With DD-r²SCANH, we obtain for the V_In⁰ defect (site 4 of 4) in ScIn₄N₅ [Cm, No. 8] (calculated in a cell of 30 atoms) a computed widest gap near the Fermi level of 0.648 eV, a computed gap between filled and empty levels of 0.648 eV, a net spin moment of the cell of 3 μB and a largest spin moment on one atom of 0.767 μB.
Calculations on ZrFe12 [Immm] with DFT-r2SCAN yield a lattice constant a of 4.757 Å, a lattice constant b of 8.358 Å and a lattice constant c of 8.358 Å.
With DFT-r2SCAN, we obtain for the Y_Ba defect (9-fold site) in Ba₅Al₅P [P6̄m2, No. 187] (1 in every 15 substituted) a density of states within about 0.4 eV of the Fermi level of 0.388 states/eV per atom.
With B1WC, we obtain for the Au_In defect in CuAu-ordered CuInS₂ (1 in every 8 substituted) a computed widest gap near the Fermi level of 0.569 eV and a computed gap between filled and empty levels of 0.000 eV. In experiments on undoped CuInS2 (chalcopyrite, I-42d), the band gap is 1.5 eV (298 K).